{"compound": "Ni2YSi2", "space_group": "I4/mmm", "system": "[001] axis strained uniaxially by +2%", "method": "DFT-PBEsol", "⟨ε_⊥⟩ [%]": -0.716}